DFT results

1. C54-type TiSi2(001), clean and reconstructed, after F adsorption at 11.5 nm⁻², lateral cell area of 1.57 nm²: r2SCAN+rVV10 (remark: a rebuilt layer, which a real surface needn't reach) mean Bader charge before the modification, lifted surface Si bonded to 5 F of the added atoms -0.68 e, average Bader charge after modification on lifted surface Si bonded to 5 added F 3.41 e
2. amorphous Si2N2O with NH2 (1.7 nm⁻²), OH (3.4 nm⁻²) and NH (3.4 nm⁻²), after adsorption of HCl at 5.1 nm⁻², lateral cell area of 1.18 nm²: r2SCAN+rVV10 (remark: a rebuilt layer, which a real surface needn't reach; one patch of a glass that a learned potential made; the starting surface has a lower form) initial-state mean Bader charge of the surface nitrogen atoms that go on to bond 1 added H -2.22 e, post-modification mean Bader charge of surface N bound to 1 added H -1.92 e, mean N–Si back-bond length before modification, for back bonds that stay intact, surface N bonded to 1 of the added H 1.727 Å, ⟨d(N–Si)⟩ of the intact back bonds after modification for surface N bonded to 1 of the added H atoms 1.761 Å
3. initially bare Si0.5Ge0.5(100), with buckled dimers (p(2×2)), after adsorbing 19.6 O per nm², 1.23 nm² cell: r2SCAN+rVV10 (remark: a rebuilt layer, which a real surface needn't reach; one random arrangement of the alloy) mean Bader charge before the modification, lifted surface Si bonded to 4 O of the added atoms -0.01 e, average Bader charge after modification on lifted surface Si bonded to 4 added O 3.34 e
4. fluorinated anatase TiO2(101) with 5.2 terminal and 5.2 bridging F per nm², after replacement of 1.7 O per nm² by 2 F each, lateral cell area of 1.16 nm²: r2SCAN+rVV10 (remark: a rebuilt layer, which a real surface needn't reach) initial-state mean Bader charge of the surface titanium atoms that go on to bond 1 added F 2.40 e, post-modification mean Bader charge of surface Ti bound to 1 added F 2.41 e, initial average length of the back bonds to fluorine and oxygen left intact by the modification, for surface titanium that binds 1 of the introduced fluorine atoms 1.957 Å, bond distance averaged over the intact back bonds from surface Ti carrying 1 added F to its F and O neighbors, after modification 1.946 Å
5. GaAs(110) + 17.7 Br/nm² (adsorbed on the bare surface), lateral cell area of 1.35 nm²: r2SCAN+rVV10 (remark: a lower structure may exist; a rebuilt layer, which a real surface needn't reach) mean Bader charge before the modification, lifted surface As bonded to 1 Br of the added atoms -0.71 e, average Bader charge after modification on lifted surface As bonded to 1 added Br -0.05 e, mean intact As–Ga back-bond length prior to modification for a raised surface As atom that binds 1 added Br 2.471 Å, d_avg of uncleaved arsenic–gallium back bonds once the surface is modified (lifted surface As carrying 1 added Br) 2.399 Å
6. AlN(10-10), with one NH2 on each top Al and one H on each top N, after replacing 1.1 NH2 per nm² by Br, 0.93 nm² cell: r2SCAN+rVV10 initial-state mean Bader charge of the surface aluminum atoms that go on to bond 1 added Br 2.51 e, post-modification mean Bader charge of surface Al bound to 1 added Br 2.48 e, mean Al–N back-bond length before modification, for back bonds that stay intact, surface Al bonded to 1 of the added Br 1.898 Å, ⟨d(Al–N)⟩ of the intact back bonds after modification for surface Al bonded to 1 of the added Br atoms 1.875 Å
7. ZrN(100) + 7.2 H/nm² (adsorbed on the bare surface), lateral cell area of 0.84 nm²: r2SCAN+rVV10 (remark: a rebuilt layer, which a real surface needn't reach) initial-state mean Bader charge of the surface zirconium atoms that go on to bond 1 added H 1.99 e, post-modification mean Bader charge of surface Zr bound to 1 added H 2.17 e, mean Zr–N back-bond length before modification, for back bonds that stay intact, surface Zr bonded to 1 of the added H 2.268 Å, ⟨d(Zr–N)⟩ of the intact back bonds after modification for surface Zr bonded to 1 of the added H atoms 2.277 Å
8. Ge(111), with one H on each top Ge atom, after replacing 0.8 H per nm² by Br, 1.25 nm² cell: r2SCAN+rVV10 initial-state mean Bader charge of the surface germanium atoms that go on to bond 1 added Br 0.31 e, post-modification mean Bader charge of surface Ge bound to 1 added Br 0.36 e, dbb(Ge–Ge), mean over intact back bonds, before modification, surface Ge bonded to 1 added Br 2.438 Å, post-modification average Ge–Ge back-bond distance (unbroken bonds) at surface Ge sites with 1 added Br 2.440 Å
9. initially bare CoSi2(111), ending in a Si-Co-Si trilayer, after adsorbing 0.9 N per nm², 1.10 nm² cell: r2SCAN+rVV10 (remark: a rebuilt layer, which a real surface needn't reach; r2SCAN+rVV10's magnetism here may be an artefact) initial-state mean Bader charge of the surface silicon atoms that go on to bond 1 added N 0.46 e, post-modification mean Bader charge of surface Si bound to 1 added N 0.95 e, mean Si–Co back-bond length before modification, for back bonds that stay intact, surface Si bonded to 1 of the added N 2.281 Å, ⟨d(Si–Co)⟩ of the intact back bonds after modification for surface Si bonded to 1 of the added N atoms 2.265 Å
10. Cu2O(111) slab with 4.8 HBr per nm² adsorbed on its originally bare surface, lateral cell area of 1.24 nm²: r2SCAN+rVV10 (remark: a rebuilt layer, which a real surface needn't reach) mean Bader charge before the modification, lifted surface O bonded to 2 H of the added atoms -1.08 e, average Bader charge after modification on lifted surface O bonded to 2 added H -1.19 e
11. hydroxylated m-ZrO2(001) (7.5 bridging OH/nm²) after adsorption of 0.9 HF/nm², lateral cell area of 1.07 nm²: r2SCAN+rVV10 initial-state mean Bader charge of the surface oxygen atoms that go on to bond 1 added H -1.25 e, post-modification mean Bader charge of surface O bound to 1 added H -1.28 e, mean O–Zr back-bond length before modification, for back bonds that stay intact, surface O bonded to 1 of the added H 1.991 Å, ⟨d(O–Zr)⟩ of the intact back bonds after modification for surface O bonded to 1 of the added H atoms 2.179 Å
12. α-quartz SiO2(0001) slab with 9.7 F per nm², in which 1.4 O per nm² had each been exchanged for 2 F, lateral cell area of 1.44 nm²: r2SCAN+rVV10 initial-state mean Bader charge of the surface silicon atoms that go on to bond 1 added F 3.37 e, post-modification mean Bader charge of surface Si bound to 1 added F 3.38 e, mean Si–O back-bond length before modification, for back bonds that stay intact, surface Si bonded to 1 of the added F 1.610 Å, ⟨d(Si–O)⟩ of the intact back bonds after modification for surface Si bonded to 1 of the added F atoms 1.602 Å